WC gives tetragonal NbAg3 [No. 129] (uniaxial strain ε = -1.5% along [001]) a mean density of states in a window of roughly ±0.2 eV centred on EF of 0.457 states/eV per atom.

r²SCAN predicts that BeHgZn2Te2Se2 [P1] has a conduction-band effective mass of 0.12 m_0.

r²SCAN gives FeCoPt6 [I4/mmm] a mean density of states in a window of roughly ±0.2 eV centred on EF of 0.708 states/eV per atom, a spin polarization around the Fermi energy of -12.21 % and a largest atomic spin magnetic moment of 3.393 Bohr magnetons.

LDA predicts that half-Heusler MgCuSb [No. 216] (biaxially strained by +1.5% in the (001) plane) has a calculated Eg of 0.00 eV.

PBEsol predicts that Mg2Hg3Te5 [I-4m2] (+1.6% biaxial strain in the (001) plane, other dimensions held) has an E_strained − E_unstrained of 4.456 meV/atom and a mean biaxial stress (tension positive) of 1.272 GPa.

r²SCAN gives monoclinic KInPo [No. 11] a frequency of the lowest Γ-point optical mode (negative values denote imaginary frequencies) of 31.34 cm^-1.

HSE06 gives rhombohedral WPtNi2Al4 [No. 160] (uniaxial strain ε = +2.25% along [11-20]) a volume per atom of 13.4 Å3/atom.

EAM (force field) gives trigonal WTa3Co7Cu [No. 156] a C44 of 53.02 GPa, a Hill-averaged Poisson ratio of 0.349, a longitudinal wave velocity of the polycrystalline aggregate of 4.702 km/s, a transverse elastic wave velocity in the polycrystal of 2.264 km/s and a Debye temperature from elastic constants of 322.2 K.